Calculated properties

Compound & Space group & System & Method & Result \\
\hline
hexagonal TiMnB4 & P6/mmm, no. 191 & - & DFT-r2SCAN & density 4.96 g/cm³; cohesive energy 6.17 eV/atom; states at Fermi level 0.127 per eV per atom \\
cubic YZrPd6 & Fm-3m, no. 225 & (331) facet & DFT-r2SCAN & surface energy 1.88 J/m² \\